{"compound": "MgSnSTe", "space_group": "P4/mmm", "method": "DFT-PBEsol", "volume [Å³/atom]": 25.0}
{"compound": "rhombohedral silver manganese oxide (AgMn4O8)", "space_group": "No. 166", "system": "uniaxially strained by +0.8% along [11-20]", "method": "DFT-PBEsol", "volume [Å³/atom]": 12.2}